DFT results

CsRbMg2SbP (P-3m1, trigonal) | PET-OMat-S (machine-learned potential) | Voigt–Reuss–Hill shear modulus: 14.18 GPa | Young's modulus (Voigt–Reuss–Hill average): 35.01 GPa | elastic tensor component C11: 60.47 GPa | elastic tensor component C12: 23.86 GPa | elastic tensor component C13: 6.01 GPa | elastic tensor component C33: 27.53 GPa
Sn3O4 (P2_1/c, monoclinic) | LDA | Voigt–Reuss–Hill shear modulus: 30.19 GPa | Young's modulus (Voigt–Reuss–Hill average): 74.15 GPa | Hill-averaged Poisson ratio: 0.228
Fe3Co2Pt6Ni (Amm2) | PET-OMat-S (machine-learned potential) | Voigt–Reuss–Hill shear modulus: 123.2 GPa | Young's modulus (Voigt–Reuss–Hill average): 272.1 GPa | Hill-averaged Poisson ratio: 0.105 | vL (polycrystal): 4.183 km/s | vt (polycrystal): 2.780 km/s | Debye characteristic temperature from elastic data: 383.5 K
Fe2Mn (Immm, orthorhombic) | MEAM (force field) (remark: not the ground state) | Voigt–Reuss–Hill shear modulus: 43.48 GPa | Young's modulus (Voigt–Reuss–Hill average): 118.8 GPa | Hill-averaged Poisson ratio: 0.366 | vL (polycrystal): 5.174 km/s | vt (polycrystal): 2.379 km/s | Debye characteristic temperature from elastic data: 348.5 K